ordered Mg₀.₂₅Cd₀.₇₅Se in I4̄2m, No. 121, temperature: 300 by Boltzmann equation in r2SCAN+rVV10 → mean lattice thermal conductivity at 300 K by the Boltzmann equation in r2SCAN 4.40 W/(m K), lattice thermal conductivity in its worst direction at 300 K by the Boltzmann equation in r2SCAN 4.28 W/(m K), ratio of the best direction's lattice thermal conductivity to the worst's at 300 K by the Boltzmann equation in r2SCAN 1.04, mean width of the phonons, as a share of their frequency, in r2SCAN with dispersion forces at 300 K 1.9 %, share of the lattice thermal conductivity that is tunnelling between modes in r2SCAN with dispersion forces at 300 K 2.26 %